Simulation summary

CoCl2 (P-3m1) by rev-vdW-DF2 → lowest optical phonon frequency at Γ (imaginary shown as negative) 159.0 cm^-1
LaYNb$_2$O$_8$ (C2, monoclinic) by HSE06@PBE → calculated lowest direct bandgap 5.764 eV